Computed values

BiCdO2Cl in P2_1/m
functional: r2SCAN
static dielectric constant ε0: 15.5

Cu3ScY2O6 in C2/m
functional: PBEsol
remark: doubtful: it relaxed to a cell whose proportions differ from the given one's by over 8%
static dielectric constant ε0: 12.1

Zn2As3Br in C2/c
functional: PBEsol
static dielectric constant ε0: 15.1

Mg5Se2STe2 in Cm
functional: r2SCAN
static dielectric constant ε0: 7.1

Sn2CdMgP4 in I-4
functional: r2SCAN
static dielectric constant ε0: 11.8

CaKRbH4 in I4mm
functional: r2SCAN
static dielectric constant ε0: 10.8

LuSrBaAsO6 in F-43m
functional: PBEsol
static dielectric constant ε0: 25.7

SnZn2Mg2GeO8 in C2/m
functional: PBEsol
static dielectric constant ε0: 10.8

PbIn2I5Cl in P1
functional: PBEsol
remark: doubtful
static dielectric constant ε0: 14.3

ZnCdMgSe3 in P6_3mc
functional: PBEsol
remark: doubtful
static dielectric constant ε0: 9.5

PtSiS in Pca2_1, at 15 GPa
functional: PBEsol
static dielectric constant ε0: 18.2

MgZn5S3Se3 in P3m1
functional: r2SCAN
static dielectric constant ε0: 8.6

BiTaNa2O6 in R3, at 8 GPa
functional: r2SCAN
remark: doubtful: two programs disagree under PBEsol
static dielectric constant ε0: 38.7

RbCsMgCl4 in I4mm
functional: PBEsol
static dielectric constant ε0: 7.6

Ca3PBr3 in Pm-3m
functional: LDA
static dielectric constant ε0: 11.3

double perovskite TaLa2NaO6, +3% uniaxial strain along [100]
functional: r2SCAN
static dielectric constant ε0: 30.1